Task: estimate the r²SCAN+rVV10 result for ordered VTe0.5Se1.5 [Pm].
Answer: enthalpy of formation -0.8 eV per atom

Task: estimate the DFT (r2SCAN) result for BaTm2S4 [Pnma].
Answer: enthalpy of formation -2.5 eV per atom